DFT results

Si3H8* → SiH3SiHSiH3* + H* on Co/Si-terminated CoSi(100) with 4.3 preadsorbed PF3 per nm², 1.17 nm² surface supercell by r²SCAN+rVV10//rev-vdW-DF2 (remark: the same calculation in rev-vdW-DF2 missed its lab check on clean surfaces' barriers; an adsorbate has partly split; the slab's lower magnetic state isn't used; further bonds break past the saddle) -> reverse activation barrier from the separately adsorbed products 1.36 eV
the reaction SiH3Cl* → SiH2Cl* + H* on Ni-terminated δ-Ni2Si(100) (axes b < a < c) precovered with 13.4 Si per nm², 1.05 nm² cell by RPBE//rev-vdW-DF2 (remark: the surface itself rearranges) -> reverse activation barrier from the separately adsorbed products 1.97 eV, energy of the transition state relative to the gas-phase reactant 0.85 eV